Calculated properties

rSCAN predicts that a (112̄0) slab of In₂CS (#156) (slab thickness = 5.7 Å) has an ionization potential (IP) of 4.91 eV.